When Mg3PbZn2S6 [P1] is calculated with BLYP+D3(BJ), the electron effective mass is 1.05 electron masses.
We ran SevenNet-0 (machine-learned potential) on UTlF6 [No. 148] and found that its shear modulus (Hill average) is 5.19 GPa, its Young's modulus (Hill average) is 13.83 GPa, its elastic constant C11 is 28.85 GPa, its elastic constant C12 is 15.55 GPa, its elastic constant C13 is 5.75 GPa and its elastic constant C33 is 18.83 GPa.
When YRuPO [P4/nmm] (+0.5% biaxial strain in the (001) plane) is calculated with HISS, the calculated band gap is 0.00 eV.
We ran HSE06+D3(BJ) on AsSb [P63/mmc] and found that its density of states within about 0.2 eV of the Fermi level is 0.391 states/eV per atom and its mean Fermi velocity is 10.57 10⁵ m/s.
We ran PET-MAD-S 1.6 (machine-learned potential) on NaPbSeF [P4/nmm] and found that its formation energy is -1.53 eV per atom.
We ran r2SCAN on Zn5Pb3S8 [No. 156] and found that its calculated smallest direct gap is 0.612 eV.
We ran PBEsol on SrYAgSe3 [Cmcm] and found that its volume is 24.7 Å³ per atom.
We ran PBEsol on RhCoFe4 [No. 216] (remark: without LO-TO splitting) and found that its highest zone-center phonon is 427 cm⁻¹.
When Zr2BN [No. 63] is calculated with PET-OMat-S (machine-learned potential), the shear modulus (Hill average) is 124.0 GPa, the Young's modulus (Hill average) is 307.1 GPa, the Poisson's ratio (Hill average) is 0.239, the longitudinal speed of sound in a polycrystal is 7.369 km/s, the transverse speed of sound in a polycrystal is 4.318 km/s and the elastic Debye temperature is 607.1 K.
We ran PBEsol on AlZnNO [No. 26] and found that its formation energy is -1.57 eV per atom.
We ran r2SCAN on YGe2 [No. 141] (in the YSi2 lattice) and found that its mean distance to the nearest neighbour is 2.589 Å and its mean distance from the Ge site to its 3 nearest neighbours is 2.362 Å.
We ran PBEsol on AlInNa2S4 [No. 82] and found that its calculated band gap is 2.62 eV.
We ran PBEsol on SnBaK2I6 [No. 146] (under 4 GPa) and found that its calculated band gap is 2.52 eV.
We ran HSE06 on Cu5Ru3Nb8 [No. 99] and found that its formation energy is -0.04 eV per atom.
When InAl2GaCo3 [No. 12] (-4.5% (001) biaxial strain) is calculated with LDA, the calculated band gap is 0.00 eV.
We ran optB88-vdW on Li3Ag5 [No. 123] and found that its density of states within about 0.2 eV of the Fermi level is 0.344 states/eV per atom.
We ran HSE06 on Ni4Zr3Ge2Si2 [No. 71] (+2% (010) biaxial strain) and found that its density of states within about 0.4 eV of the Fermi level is 0.283 states/eV per atom, its energy relative to the unstrained cell is 12.03 meV/atom and its mean in-plane stress, positive in tension is 6.296 GPa.
When orthorhombic inverse perovskite Sr3SiO (strained +0.75% in shear between [100] and [010]) is calculated with r2SCAN, the energy relative to the unstrained cell is 0.176 meV/atom and the shear stress is 0.287 GPa.
When ScCuBe2Te4 [No. 5] is calculated with PBEsol, the calculated band gap is 1.39 eV.
We ran r2SCAN on alpha-cristobalite germanium dioxide (-1% axial strain in the [100] direction) and found that its energy relative to the unstrained cell is 0.347 meV/atom and its uniaxial stress, positive in tension is -0.391 GPa.
When CaBa2SeO6 [No. 225] is calculated with HSE06, the calculated smallest direct gap is 4.436 eV.
We ran PBEsol on RbPH [No. 1] and found that its calculated smallest direct gap is 1.916 eV.
We ran LDA on LuYGe2O7 [No. 5] (remark: doubtful: it includes the strain energy of another functional's geometry) and found that its formation energy is -2.91 eV per atom.
When ZrMgS2 [No. 194] is calculated with SOGGA11, the elastic constant C33 is 197.1 GPa, the elastic constant C44 is 69.25 GPa, the Poisson's ratio (Hill average) is 0.244, the longitudinal speed of sound in a polycrystal is 6.625 km/s, the transverse speed of sound in a polycrystal is 3.856 km/s and the elastic Debye temperature is 489.4 K.